Simulation summary

Within r²SCAN, a neutral Cd_i center in Cd4Zn3S6Se in R3m, no. 160 (42-atom supercell, referenced to the pure elements) is found to have a defect formation enthalpy ΔH_f of 2.4 eV. Within GGA-PBEsol, a neutral Ga_La center in La2YGaN in P4/mmm, no. 123 (30-atom supercell, referenced to the pure elements) (remark: doubtful: the cell's symmetry or starting geometry may have kept it from a lower structure) is found to have a defect formation enthalpy ΔH_f of 2.1 eV. Within HSE, a neutral V_Cu center (6-fold site) in AuCu2 in P63/mmc, no. 194 (36-atom supercell, Cu-rich conditions) (remark: doubtful: it includes the strain energy of another functional's geometry) is found to have a defect formation enthalpy ΔH_f of 0.3 eV. Within HSE, a neutral V_B center (next to 2 N) in B3NPAs in Cm, no. 8 (24-atom supercell, referenced to the pure elements) (remark: doubtful: it includes the strain energy of another functional's geometry) is found to have a defect formation enthalpy ΔH_f of 2.4 eV. Within MACE-MPA-0 (machine-learned potential), a neutral V_Sr center in SrPd2ZnGa in I-4m2, no. 119 (25-atom supercell, referenced to the pure elements) is found to have a defect formation enthalpy ΔH_f of 3.0 eV. A neutral V_Sb center in KSb4F13 in I-4, no. 82 (36-atom supercell, referenced to the pure elements) was studied in HSE, where its defect formation enthalpy ΔH_f equals 3.8 eV. Within HSE, a neutral B interstitial in MgAu2Sn in P4/mmm (32-atom cell, from the pure elements) (remark: doubtful: it includes the strain energy of another functional's geometry) is found to have a defect formation enthalpy ΔH_f of 2.5 eV. Within HSE, a neutral Pb_Sn center in Pb3SnSe3Te in Amm2, no. 38 (32-atom supercell, referenced to the pure elements) (remark: doubtful: it includes the strain energy of another functional's geometry) is found to have a defect formation enthalpy ΔH_f of -0.4 eV.